Simulation summary

## Sn, (111) film, about 8 Å thick, with Ge for the outermost Sn
DFT-PBE results
electronic DOS in a window of about ±0.2 eV centered on the Fermi energy: 0.355 states/eV per atom

## YLiSi (space group P6̄2m), (101̄0) surface plane, 12.0 Å thin film
optB88-vdW results
remark: doubtful
electronic DOS in a window of about ±0.2 eV centered on the Fermi energy: 0.088 states/eV per atom

## ZrN (space group P63/mmc)
DFT-PBEsol results
electronic DOS in a window of about ±0.2 eV centered on the Fermi energy: 0.367 states/eV per atom

## 1T'-MoTe₂, 2D form, layer count 2
rev-vdW-DF2 results
remark: doubtful: the average over energy may be far from the value at the Fermi level itself, and can even change the other way
electronic DOS in a window of about ±0.2 eV centered on the Fermi energy: 0.254 states/eV per atom

## Ta₃CN₂ (space group Amm2)
DFT-PBEsol results
electronic DOS in a window of about ±0.2 eV centered on the Fermi energy: 0.219 states/eV per atom

## CrTaO₄ (space group Cmmm)
DFT-PBEsol results
electronic DOS in a window of about ±0.2 eV centered on the Fermi energy: 0.126 states/eV per atom
spin polarisation in the vicinity of the Fermi level: 97.79 %
maximum site-projected spin moment: 2.331 μ_B

## Au₃CuSn₄ (space group C2/m), (1 0 0) surface plane, 11.0 Å thin film
PW91 results
electronic DOS in a window of about ±0.2 eV centered on the Fermi energy: 0.515 states/eV per atom

## TiNbO₄, (010)-oriented film, t_film ≈ 10 Å, surface ∥ parent {110}_tet
PW91 results
electronic DOS in a window of about ±0.2 eV centered on the Fermi energy: 0.557 states/eV per atom